DFT results

When the reaction O-H* + Ni(EtCp)2 → O-Ni(EtCp)* + EtCpH (first ligand exchange) on α-cristobalite SiO2(101) with single silanols (one OH per surface Si) at 4.9 per nm² (1.63 nm² cell) is calculated with transition-state theory on ωB97M-V//r2SCAN+rVV10 (remark: r2SCAN+rVV10 missed its lab check on barriers; a higher saddle may lie on the way), the log10 of the rate constant of crossing the barrier in s⁻¹ (from the adsorbed state, 100 °C) is -0.7, the log10 of the rate constant of crossing the barrier in s⁻¹ (from the adsorbed state, 200 °C) is 2.0, the log10 of the rate constant of crossing the barrier in s⁻¹ (from the adsorbed state, 300 °C) is 3.8 and the log10 of the rate constant of crossing the barrier in s⁻¹ (from the adsorbed state, 400 °C) is 5.0.